First-principles data

| Crystal | Space group | Functional | Average volume per atom [Å³/atom] |
|---|---|---|---|
| HgNa6Te3 | P4/nmm, no. 129 | r2SCAN+rVV10 | 29.7 |